According to r²SCAN, the V-Fe-Al compound VFe₅Al₄ (space group P4/mmm, No. 123) has a magnetic moment of 0.26 μB per atom.
At the r²SCAN level, the hafnium vanadium gold nitride Hf₂VAuN (space group P4/mmm, No. 123) shows a magnetic moment of 0.00 μB per atom.
At the r²SCAN+rVV10 level, Cs2Hg2UCl6 (space group C2/m) shows a magnetic moment of 0.18 μB per atom.
At the r²SCAN+U level, the cobalt manganese protactinium oxide CoMnPa₂O₈ (space group I4̄, No. 82) shows a magnetic moment of 0.00 μB per atom.
According to r²SCAN+rVV10, Ca2EuI6 (space group C2/m) has a magnetic moment of 0.78 μB per atom.
At the r²SCAN level, the hafnium titanium indium nitride Hf₂Ti₄In₂N (space group I4/mmm, No. 139) shows a magnetic moment of 0.00 μB per atom.
At the r²SCAN+U level, Fe₆OF₁₁ (space group Cm, No. 8) shows a magnetic moment of 0.00 μB per atom.
According to r²SCAN+U, RbNp(AsO₄)₂ (space group R3̄, No. 148) has a magnetic moment of 0.17 μB per atom.